Computed values

Calculations on monoclinic YNiZn3 (P21/m) with DFT-HSE06 yield a theoretical bandgap of 0.00 eV.
Calculations on a (001) slab of triclinic Ni8SnAs2 (P-1) (12.0-Å-thick slab) with DFT-HSE06 yield a theoretical bandgap of 0.00 eV.
Calculations on a (11-20) slab of trigonal B3P2As (P3m1) (8.1-Å-thick slab) with DFT-r2SCAN yield a theoretical bandgap of 0.78 eV.
Calculations on monoclinic Cd4ZnSeTe4 (Cm) with MS0 yield a theoretical bandgap of 0.88 eV.
With GW (G0W0@r²SCAN), we obtain for monoclinic HfZrW4O16 (C2/m) a theoretical bandgap of 5.63 eV.
Calculations on an ultrathin sheet of monoclinic HfPt4S4Se6 (Cm) (2-layer) with r²SCAN+D3(BJ) yield a theoretical bandgap of 0.67 eV.
With AM05, we obtain for a (11-20) slab of rhombohedral rubidium monoxide (R-3m) (8.3-Å-thick slab) a theoretical bandgap of 0.68 eV.
With RS-DDH, we obtain for monoclinic La2C2N4ClF (Pm) a theoretical bandgap of 5.10 eV.
Calculations on a thin film exposing the (001) face of Ti2MoGe2Si4 (~13 Å thick, indexed on the ordered crystal's axes, outermost Si replaced by Pt) with HSEsol yield a theoretical bandgap of 0.00 eV.
With DFT-r2SCAN, we obtain for the (110) surface of Rb2TeO2F4 (C2/m) (15.6 Å film) a theoretical bandgap of 3.92 eV.
With DFT-HSE06, we obtain for tetragonal V3P (I-4) a theoretical bandgap of 0.00 eV.
Calculations on a thin film exposing the (010) face of Cs2HOCl (~9 Å thick, indexed on the ordered crystal's axes, outermost Cs replaced by Rb) with HISS yield a theoretical bandgap of 5.38 eV.
Calculations on trigonal ordered PdSe1.5S0.5 (P-3m1) with r²SCAN+D3(BJ) yield a theoretical bandgap of 0.00 eV.
With r²SCANh, we obtain for rhombohedral SnGeO3 (R-3) a theoretical bandgap of 3.59 eV.
With DFT-PBEsol, we obtain for a (100) slab of tetragonal LaRhGa3 (I4mm) (4.3-Å-thick slab) a theoretical bandgap of 0.00 eV.
With DFT-HSE06, we obtain for a (101) slab of tetragonal MgZrN2 (I41/amd) (8.0-Å-thick slab) a theoretical bandgap of 2.71 eV.